Within r2SCAN, UGeTe4 (Cmc21) is found to have a mass per unit volume of 6.67 g/cm3, an E_hull (compound itself excluded from the hull) of 15 meV per atom and a cohesive energy (E_coh) of 3.64 eV/atom.

Within r2SCAN, KGe3As3 (Pnma) is found to have a shear modulus G of 15 GPa and an E of 36 GPa.

Within r2SCAN, HfGaGe (Cmcm) is found to have a mass per unit volume of 10.05 g/cm3, an E_hull (compound itself excluded from the hull) of 19 meV per atom and a total DOS at the Fermi energy of 0.36 per eV per atom.

Within r2SCAN, from the optical spectrum, LiHg3 (P63/mmc) is found to have a free-carrier plasma frequency ωp of 6.58 eV.